DFT results

According to PBEsol, Au2CdSiSeTe3 (space group P1) (remark: doubtful) has a reciprocal of the direction-averaged inverse hole effective mass of 0.392 mₑ.
At the MS-PBEl level, Cs2ScI5 (space group P4/mmm) (uniaxial [001] strain of +1.5%) (remark: doubtful) shows a reciprocal of the direction-averaged inverse hole effective mass of 1.241 mₑ.
According to r2SCAN, GeSi5 (space group P-3m1) (uniaxial [0001] strain of +1%) has a reciprocal of the direction-averaged inverse hole effective mass of 0.201 mₑ, an E_strain of 1.179 meV atom⁻¹ and a stress along the uniaxial loading direction (positive for tension) of 1.863 GPa.
At the LDA level, PbBeZn2Te4 (space group P3m1) (remark: doubtful: the gap is so narrow that the bands may be inverted) shows a reciprocal of the direction-averaged inverse hole effective mass of 0.319 mₑ.
At the r2SCAN+rVV10 level, AlBNP (space group C2/m) (5 GPa) shows a reciprocal of the direction-averaged inverse hole effective mass of 0.619 mₑ.
At the r2SCAN level, ScInO3 (space group Pmn21) (constrained to the YScO3 lattice) (remark: doubtful) shows a reciprocal of the direction-averaged inverse hole effective mass of 2.106 mₑ.
According to r2SCAN, BaLa2MgS5 (space group I4/mcm) (uniaxial [110] strain of +2%) has a reciprocal of the direction-averaged inverse hole effective mass of 0.758 mₑ, an E_strain of 2.584 meV atom⁻¹ and a stress along the uniaxial loading direction (positive for tension) of 1.697 GPa.
According to BEEF-vdW, AuPbTeF (space group P4/nmm) (remark: doubtful) has a reciprocal of the direction-averaged inverse hole effective mass of 0.270 mₑ.
According to LDA, ordered Cd0.75Hg0.25S (space group Pmm2) has a reciprocal of the direction-averaged inverse hole effective mass of 0.165 mₑ.
At the r2SCAN+D3(BJ) level, BaBiTe2F (space group C2/m) shows a reciprocal of the direction-averaged inverse hole effective mass of 1.287 mₑ.
At the PBEsol level, Mg4Mo3WN8 (space group Imm2) (-2% isotropic strain within the (001) plane) shows a reciprocal of the direction-averaged inverse hole effective mass of 0.367 mₑ, an E_strain of 15.18 meV atom⁻¹ and an average of the two in-plane principal stresses (tension taken as positive) of -12.90 GPa.
According to WC, rock-salt BaO (space group Fm-3m) (+4.5% [001]/[110] shear strain) (remark: doubtful) has a reciprocal of the direction-averaged inverse hole effective mass of 0.998 mₑ.